crystal; space group; case; experiment; method; remark; result
Mn4CoIr3; I4/mmm; -; -; PBEsol; -; "ρ 13.69 g/cm3; average nearest-neighbor distance ⟨dNN⟩ 2.550 Å; cell parameter a 4.178 Å; lattice parameter c 11.89 Å; Co-site bond length averaged over the 8 nearest neighbours 2.539 Å"
ZnO2; Pa-3; uniaxial [110] strain of +2%; unstrained ZnO2 (cubic, Pa-3): density = 5.6 g/cm³ (X-ray density, Z = 4); r²SCAN; -; "ρ 5.517 g/cm3; average nearest-neighbor distance ⟨dNN⟩ 1.692 Å; shortest Zn–neighbor distance in the first coordination shell 2.085 Å; longest Zn bond length in the first coordination shell 2.121 Å; average lateral strain -0.618 %"
La3Cd2Sn4; C2/m; -; -; r²SCAN; -; "ρ 7.040 g/cm3; average nearest-neighbor distance ⟨dNN⟩ 2.945 Å; cell parameter a 12.25 Å; b 4.743 Å; lattice parameter c 9.307 Å; conventional unit cell angle β 103.2 °"
Mn3Sn; Pm-3n; -; -; r²SCAN; not the ground state; "ρ 6.985 g/cm3; average nearest-neighbor distance ⟨dNN⟩ 2.639 Å; cell parameter a 5.127 Å; Mn-site bond length averaged over the 14 nearest neighbours 2.979 Å"
HfW2AlC2; P63/mmc; -; -; r²SCAN; -; "ρ 12.83 g/cm3; average nearest-neighbor distance ⟨dNN⟩ 2.266 Å; cell parameter a 3.062 Å; lattice parameter c 19.03 Å; Hf-site bond length averaged over the 6 nearest neighbours 2.258 Å"
La2Pd4In3Si; P-4m2; -; -; r²SCAN; -; "ρ 8.180 g/cm3; average nearest-neighbor distance ⟨dNN⟩ 2.780 Å; cell parameter a 4.605 Å; lattice parameter c 10.30 Å; average distance from the In site to its first coordination shell 2.636 Å"
P2S3O2; C2/c; -; -; r2SCAN+D3(BJ); -; "ρ 2.397 g/cm3; average nearest-neighbor distance ⟨dNN⟩ 1.753 Å; cell parameter a 15.77 Å; b 4.712 Å; lattice parameter c 7.442 Å; conventional unit cell angle β 107.6 °"
Li2ZnSiSe2Te2; C2; -; -; PBEsol; -; "ρ 4.328 g/cm3; average nearest-neighbor distance ⟨dNN⟩ 2.429 Å; cell parameter a 13.40 Å; b 5.733 Å; lattice parameter c 5.656 Å; conventional unit cell angle β 113.2 °"